First-principles data

| Compound | Space group | Case | Functional | Remark | Electron effective mass [electron masses] |
|---|---|---|---|---|---|
| monoclinic AlNbO4 | C2/m | +3% shear strain between [100] and [010] | r²SCAN | doubtful | 1.36 |
| Li2ReI6 | P-31m | - | r²SCAN | not the ground state; doubtful | 1.12 |